We ran SOGGA11 on Al4Ca2LaSi4Y [C2/m] and found that its density of states within about 0.4 eV of the Fermi energy is 0.424 states/eV per atom.
We ran r²SCAN+rVV10 on HfSnTe8Zr2 [P2/m] and found that its density of states within about 0.4 eV of the Fermi energy is 0.276 states/eV per atom.